First-principles data

Calculations on Pb₂In intermetallic (I4/mmm, No. 139) (on the lattice of Hg2In) with DFT-PBE yield a calculated VBM–CBM gap of 0.00 eV.